{"compound": "scheelite-type WBaO4", "space_group": "No. 88", "system": "pressurized to 6 GPa", "method": "HSE06", "calculated energy gap [eV]": 6.31}
{"compound": "ordered K2NaP0.5As0.5", "space_group": "No. 187", "method": "HISS", "calculated energy gap [eV]": 1.11}
{"compound": "Sr4Sb2O", "space_group": "No. 107", "system": "(001) biaxial strain, ε = +1.2%", "method": "LDA", "calculated energy gap [eV]": 0.93}
{"compound": "AlGa2B3N2P4", "space_group": "No. 8", "method": "WC", "remark": "doubtful: the gap is so narrow that the bands may be crossed or inverted", "calculated energy gap [eV]": 0.12}
{"compound": "cesium lithium lead fluoride CsLiPbF6", "space_group": "No. 149", "method": "HSE06", "calculated energy gap [eV]": 5.59}
{"compound": "calcium silver telluride CaAg2Te2", "space_group": "No. 164", "method": "HSE06", "calculated energy gap [eV]": 1.79}
{"compound": "intermetallic EuPd2Pt2Ag", "space_group": "No. 44", "method": "vdW-DF-cx+U", "calculated energy gap [eV]": 0.00}
{"compound": "intermetallic LaPdZn2Al", "space_group": "No. 44", "method": "r²SCAN", "calculated energy gap [eV]": 0.00}
{"compound": "cesium potassium gold chloride Cs3KAuCl3", "space_group": "No. 123", "method": "HSE06", "calculated energy gap [eV]": 3.59}
{"compound": "ordered CaCdSi0.25Ge0.75", "space_group": "No. 107", "method": "r²SCAN", "calculated energy gap [eV]": 0.00}
{"compound": "intermetallic MnIn", "space_group": "No. 191", "system": "+1% axial strain in the [11-20] direction", "method": "HSE06", "calculated energy gap [eV]": 0.00}
{"compound": "intermetallic FeAuNi", "space_group": "No. 107", "method": "PBEsol+DMFT", "calculated energy gap [eV]": 0.00}
{"compound": "intermetallic MgY2Rh", "space_group": "No. 123", "method": "LDA", "calculated energy gap [eV]": 0.00}
{"compound": "AlB2-type YB2", "experiment": "band gap 0 eV (metallic, no gap)", "method": "vdW-DF-cx", "calculated energy gap [eV]": 0.00}
{"compound": "NiAs-type AlAs", "space_group": "No. 194", "system": "+2% axial strain in the [0001] direction", "experiment": "unstrained AlAs (zinc blende, F-43m): band gap 2.15 eV (300 K, indirect)", "method": "PBEsol", "calculated energy gap [eV]": 0.00}
{"compound": "InGaAlN3", "space_group": "P3m1", "system": "at 10 GPa", "method": "r²SCANh", "calculated energy gap [eV]": 2.04}